Formula & Space group & System & Method & Remark & Result \\
\hline
Tl$_{3}$TeBr & C2/m & on the lattice of Tl3TeCl & rVV10 & - & calculated E$_{g}$ 0.3 eV \\
Ca2PbBr6 & C2/m & -1.2% biaxial strain in the (001) plane & HSE06+D3(BJ) & - & calculated direct band gap 4.347 eV; E$_{strain}$ 1.050 meV atom⁻¹; average in-plane normal stress (+ tensile, − compressive) -0.432 GPa \\
YNiAuZn & R3m & - & SevenNet-l3i5 (machine-learned potential) & - & bulk modulus 92 GPa \\
Cu2SnTe3 & Imm2 & at 4.5 GPa & optB86b-vdW & - & DOS within ~0.2 eV of E$_{F}$ 0.106 states/eV per atom \\
WMoRu & P4/nmm & - & SevenNet-l3i5 (machine-learned potential) & - & bulk modulus 270 GPa \\
indium monochloride & Cmcm & -0.75% biaxial strain in the (001) plane & DFT (r2SCAN) & - & maximum first-shell bond length around chlorine 3.152 Å; out-of-plane strain ε$_{⊥}$ for the (001) orientation 0.755 % \\
Fe$_{2}$IrZn & P4/mmm & - & AM05 & - & net magnetic moment μ 1.5 μB/atom \\
MgMoIr2 & P4/mmm & - & DFT-PBEsol & without LO-TO splitting & ω$_{max}$(Γ) 309 1/cm \\
CsAuF6 & R-3 & - & DD-PBE0 & - & calculated E$_{g}$ 7.2 eV \\
Hf$_{2}$Pt$_{2}$Se$_{7}$Te & P3m1 & at 8 GPa & r²SCAN+rVV10 & - & V/N 21 A^3/atom \\
Cu2Ag2Zn & I4/mmm & on the lattice of Pd2Ag2Zn & DFT-PBEsol & - & DOS within ~0.2 eV of E$_{F}$ 0.296 states/eV per atom \\
TiVTaC$_{3}$ & Imm2 & - & DFT (r2SCAN) & - & ΔH$_{f}$ -0.8 eV/atom \\
YZnGa & P6$_{3}$mc & at 12 GPa & HSE12 & - & calculated E$_{g}$ 0.0 eV \\
Ga$_{3}$B$_{2}$NAs$_{4}$ & R3m & - & MACE-MPA-0 (machine-learned potential) & - & ΔH$_{f}$ 0.0 eV/atom \\
PtTe$_{5}$ & P$\bar{1}$ & - & DFT (r2SCAN) & - & V/N 30 A^3/atom \\
Cu3Te2 & P-3m1 & - & PET-OMAD-S (machine-learned potential) & without LO-TO splitting & ω$_{max}$(Γ) 185 1/cm \\
Mg$_{3}$TaNb$_{2}$N$_{6}$ & C2/m & - & PET-OMat-S (machine-learned potential) & - & V/N 11 A^3/atom \\
Hf4RuAl & I422 & - & DFT-PBEsol & - & V/N 19 A^3/atom \\
L12 NbRh$_{3}$ & - & - & DFT (LDA) & - & lowest ω$_{opt}$(Γ) (< 0 if imaginary) 162.8 1/cm \\
tetra-auricupride (AuCu) & - & -2% uniaxial strain along [100] & hybrid DFT (HSE06) & - & lowest ω$_{opt}$(Γ) (< 0 if imaginary) 124.9 1/cm \\
Zn$_{5}$S$_{3}$Te$_{2}$ & C2 & +1.5% uniaxial strain along [010] & PET-OMat-S (machine-learned potential) & without LO-TO splitting & ω$_{max}$(Γ) 288 1/cm \\
Na$_{2}$InGaSe$_{4}$ & I$\bar{4}$ & at 1.5 GPa & PET-OMat-S (machine-learned potential) & without LO-TO splitting & ω$_{max}$(Γ) 248 1/cm \\
CaZn3Se4 & R3m & - & hybrid DFT (HSE06) & - & ΔH$_{f}$ -1.1 eV/atom \\
Sc$_{4}$Se$_{3}$Te$_{3}$ & Cm & - & HSE06+D3 & - & calculated E$_{g}$ 1.0 eV \\